Simulation summary

finite-field PBEsol run on H-saturated Si(100)-2×1 (two H per dimer, one on each Si), those unreacted Si-H bonds that were held in place (2 per cell) around the step Si-H* + Ru(EtCp)(dmpd) → Si-Ru(EtCp)* + Hdmpd (dmpd = 2,4-dimethylpentadienyl), lateral cell size 1.2 nm² (remark: not checked against measurements; each bond is taken as a local mode) finished: total integrated IR intensity of their stretching bands before the step (out-of-plane polarization) = 27 km/mol